First-principles data

| Formula | System | Theory | Remark | Result |
|---|---|---|---|---|
| rutile TiO2 supercell (8 formula units) containing 1 oxygen vacancy and 2 La substituting for Ti | lowest-energy configuration found, (001) film under 0% biaxial strain, space group P1 | PBEsol | not checked against measurements; the rutile cell is partly reconstructed | minimum Γ-point optical phonon wavenumber (23-atom cell, without LO/TO splitting) 86 1/cm; highest optic-mode wavenumber at the Brillouin-zone centre (cell of 23 atoms, LO–TO splitting omitted) 837 1/cm |
| perovskite phase of CaTiO3 | (001) film at +3% biaxial strain, space group Pmn21 | PBEsol | not checked against measurements | minimum Γ-point optical phonon wavenumber (20-atom cell, without LO/TO splitting) 114 1/cm; highest optic-mode wavenumber at the Brillouin-zone centre (cell of 20 atoms, LO–TO splitting omitted) 787 1/cm |
| rutile TiO2 with 2 Al for Ti and 1 O vacancy in 8 formula units | lowest arrangement found, (110) film strained 50% of the way to the lattice of MoO2, space group Cm | PBEsol | not checked against measurements | minimum Γ-point optical phonon wavenumber (23-atom cell, without LO/TO splitting) 64 1/cm; highest optic-mode wavenumber at the Brillouin-zone centre (cell of 23 atoms, LO–TO splitting omitted) 861 1/cm |
| rutile modification of TiO2 | P21/c phase under (101) epitaxial strain to match RhO2 | PBEsol | not checked against measurements | minimum Γ-point optical phonon wavenumber (24-atom cell, without LO/TO splitting) 41 1/cm; highest optic-mode wavenumber at the Brillouin-zone centre (cell of 24 atoms, LO–TO splitting omitted) 817 1/cm |
| Ca-doped SrTiO3 perovskite (4 Ca replacing Sr per 8 f.u.) | one quasi-random cell, (001) film clamped to the lattice of SrRuO3, space group Pm | PBEsol | not checked against measurements; for one orientation of the dopants | minimum Γ-point optical phonon wavenumber (40-atom cell, without LO/TO splitting) 36 1/cm; highest optic-mode wavenumber at the Brillouin-zone centre (cell of 40 atoms, LO–TO splitting omitted) 810 1/cm |
| perovskite phase of BaTiO3 | monoclinic Cm-phase film, (001) orientation, biaxial strain of -1% | PBEsol | not checked against measurements; functionals give different space groups | minimum Γ-point optical phonon wavenumber (20-atom cell, without LO/TO splitting) 100 1/cm; highest optic-mode wavenumber at the Brillouin-zone centre (cell of 20 atoms, LO–TO splitting omitted) 772 1/cm |
| rutile TiO2 supercell (16 formula units) containing 1 oxygen vacancy and 2 Al substituting for Ti | lowest-energy configuration found, (001) film under +1% biaxial strain, space group Cm | PBEsol | not checked against measurements; the rutile cell can't hold a distortion that may lower it | minimum Γ-point optical phonon wavenumber (47-atom cell, without LO/TO splitting) 60 1/cm; highest optic-mode wavenumber at the Brillouin-zone centre (cell of 47 atoms, LO–TO splitting omitted) 874 1/cm |
| Be-doped rock-salt MgO (1 Be replacing Mg in 16 formula units) | monoclinic Cm-phase film, (111) orientation, biaxial strain of -1% | PBEsol | not checked against measurements | minimum Γ-point optical phonon wavenumber (32-atom cell, without LO/TO splitting) 197 1/cm; highest optic-mode wavenumber at the Brillouin-zone centre (cell of 32 atoms, LO–TO splitting omitted) 687 1/cm |
| TiO2/GeO2 superlattice (rutile phase, (001) stacking) | 3 and 3 cation planes in turn, stress-free, space group Amm2 | PBEsol | not checked against measurements | minimum Γ-point optical phonon wavenumber (36-atom cell, without LO/TO splitting) 70 1/cm; highest optic-mode wavenumber at the Brillouin-zone centre (cell of 36 atoms, LO–TO splitting omitted) 808 1/cm |
| Ge-doped rutile TiO2 (1 Ge replacing Ti in 8 formula units) | SG C2/m, σij = 0 | PBEsol | not checked against measurements | minimum Γ-point optical phonon wavenumber (24-atom cell, without LO/TO splitting) 55 1/cm; highest optic-mode wavenumber at the Brillouin-zone centre (cell of 24 atoms, LO–TO splitting omitted) 799 1/cm |
| Sn-doped rutile TiO2 (2 Sn replacing Ti in 8 formula units) | one special quasirandom structure, stress-free, space group P1 | PBEsol | not checked against measurements | minimum Γ-point optical phonon wavenumber (24-atom cell, without LO/TO splitting) 42 1/cm; highest optic-mode wavenumber at the Brillouin-zone centre (cell of 24 atoms, LO–TO splitting omitted) 780 1/cm |
| rutile-phase TiO2 containing 4 Sc and 4 Sb in place of Ti atoms per 8 formula units | lowest arrangement found, stress-free, space group Cmmm | PBEsol | not checked against measurements | minimum Γ-point optical phonon wavenumber (24-atom cell, without LO/TO splitting) 98 1/cm; highest optic-mode wavenumber at the Brillouin-zone centre (cell of 24 atoms, LO–TO splitting omitted) 745 1/cm |
| perovskite SrTiO3 with 2 Nb for Ti and 1 Sr vacancy in 4 formula units | lowest arrangement found, stress-free, space group C2 | PBEsol | not checked against measurements | minimum Γ-point optical phonon wavenumber (19-atom cell, without LO/TO splitting) 31 1/cm; highest optic-mode wavenumber at the Brillouin-zone centre (cell of 19 atoms, LO–TO splitting omitted) 869 1/cm |
| Si-doped rutile TiO2 (1 Si replacing Ti in 8 formula units) | (110) film coherently strained to SnO2, space group P1 | PBEsol | not checked against measurements; for one orientation of the dopants | minimum Γ-point optical phonon wavenumber (24-atom cell, without LO/TO splitting) 76 1/cm; highest optic-mode wavenumber at the Brillouin-zone centre (cell of 24 atoms, LO–TO splitting omitted) 947 1/cm |
| Mg-doped CaTiO3 perovskite (1 Mg replacing Ca per 8 f.u.) | stress-free, space group Pm | PBEsol | not checked against measurements | minimum Γ-point optical phonon wavenumber (40-atom cell, without LO/TO splitting) 71 1/cm; highest optic-mode wavenumber at the Brillouin-zone centre (cell of 40 atoms, LO–TO splitting omitted) 800 1/cm |
| Hf-doped SrTiO3 perovskite (1 Hf replacing Ti per 4 f.u.) | P1 film in (110) orientation, strained +2% along both in-plane directions | PBEsol | not checked against measurements; for one orientation of the dopants | minimum Γ-point optical phonon wavenumber (20-atom cell, without LO/TO splitting) 38 1/cm; highest optic-mode wavenumber at the Brillouin-zone centre (cell of 20 atoms, LO–TO splitting omitted) 804 1/cm |